With DFT-PBEsol, we obtain for hexagonal Ti2MoC2Si (space group P63mc) an elastic constant C33 of 372.6 GPa, an elastic constant C44 of 186.8 GPa, a Poisson's ratio (Hill average) of 0.237, a longitudinal speed of sound in a polycrystal of 8.457 km/s, a transverse speed of sound in a polycrystal of 4.965 km/s and an elastic Debye temperature of 723.7 K.

Calculations on orthorhombic MgCuAl (space group Imma) (under 15 GPa) with DFT-r2SCAN yield a lattice constant a of 4.906 Å, a lattice constant b of 4.984 Å, a lattice constant c of 6.731 Å, a density of 4.635 g/cm³, a mean distance to the nearest neighbour of 2.542 Å and a shortest distance from Al to its first shell of neighbours of 2.427 Å.

Calculations on tetragonal TiNbN2 (space group I41/amd) with DFT (LDA) (remark: doubtful: it includes the strain energy of another functional's geometry) yield a formation energy of -1.8 eV/atom.

With DFT-PBEsol, we obtain for Y3ScC2Te2 (space group P3m1) an elastic constant C33 of 183.6 GPa, an elastic constant C44 of 71.35 GPa, a Poisson's ratio (Hill average) of 0.245, a longitudinal speed of sound in a polycrystal of 5.430 km/s, a transverse speed of sound in a polycrystal of 3.154 km/s and an elastic Debye temperature of 380.1 K.